{"compound": "Si dangling bond (backed by two Ge and one Si) with Al in place of the Si near the interface of HfO2/SiO2 on Si0.75Ge0.25(001) strained to Si", "system": "in Si0.75Ge0.25, 0.6 Å from interface 4 (lower (001) face of Si0.75Ge0.25, against SiO2)", "method": "HISS", "remark": "one site in one model; one charge is only metastable; the defect moves or rebonds away from this site; the same calculation in HSE06 missed its lab check", "-1/-2 CTL relative to the Si0.75Ge0.25 VBM [eV]": -0.21}
{"compound": "H_i near the SiO2/Si0.75Ge0.25(001) interface, Si0.75Ge0.25 coherently strained to Si", "system": "depth of 5.4 Å in amorphous SiO2 from interface 1, 1 O neighbor(s) in charge state +1, 1 Si neighbor(s) in charge state -1", "method": "TASK", "remark": "one site in one model; its depth differs with its charge; the same calculation in HSE06 missed its lab check", "+1/-1 CTL relative to the Si0.75Ge0.25 VBM [eV]": 0.16}
{"compound": "a Si vacancy near the interface of pseudomorphic Si0.75Ge0.25 on Si(001)", "system": "3.4 Å into the Si from interface 1, at a site bonded to 4 Si", "method": "TASK", "remark": "one site in one model; one charge is only metastable; a nearby site is lower; a lower state of another sort isn't counted; the same calculation in HSE06 missed its lab check", "+1/0 CTL relative to the Si0.75Ge0.25 VBM [eV]": -0.24}